Computed values

When B19 TiAu martensite is calculated with MS2, the net spin moment is 0.6 μ_B/atom.
We ran PET-MAD-S 1.6 (machine-learned potential) on IrIn2Sn2 (space group Aea2) (1 + 1 superlattice) and found that its cell volume per atom is 24 Å³ per atom.
We ran HSE06 on ordered HfSi0.5Ge0.5O4 (space group P2/c) ((2+2) SL) and found that its heat of formation is -3.1 eV/atom.
We ran MACE-MPA-0 (machine-learned potential) on KRbInCuCl6 (space group R-3m) (2 + 2 superlattice) and found that its cell volume per atom is 27 Å³ per atom.
When TaWRu4In2 (space group P-3m1) ((3+3) SL) is calculated with r2SCAN+rVV10, the electronic density of states near the Fermi level (within about 0.4 eV) is 0.777 states/eV per atom.
We ran RPA@r2SCAN on ordered Sc0.5In0.5N (space group P-4m2) ((1+1) SL) and found that its heat of formation is -0.9 eV/atom.
When TaPdPtNi (space group P4/nmm) ((1+1) SL) is calculated with EAM (force field) (remark: doubtful: it relaxed to a cell whose proportions differ from the given one's by over 8%), the cell volume per atom is 15 Å³ per atom.
We ran HSE06 on CsRbAgCuTe2 (space group P-6m2) (2 + 2 superlattice) and found that its cell volume per atom is 35 Å³ per atom.